Calculated properties

We ran MACE-MPA-0 (machine-learned potential) on TiNi2Al3 (P4/mmm, No. 123) and found that its volume is 13 Å³ per atom.